Crystal; Case; Functional; Remark; ⁶⁷Zn quadrupole coupling C_Q (eQV_zz/h) [MHz]
amorphous InGaZnO4 quenched at 3 K/ps; "Zn atom (bonded to 4 O; 3.39 Å from the defect) at interstitial H (charge -1; as H on metal; nearest metals Zn at 1.6 Å, In at 1.8 Å, In at 3.4 Å, In at 3.4 Å and Zn at 3.4 Å)"; HSE06 on r2SCAN geometries; "such values missed their lab check; a learned potential made the glass; usually not the lowest form at this charge; includes a lasting rearrangement of the glass; the sign means little, as η is near 1"; 19.5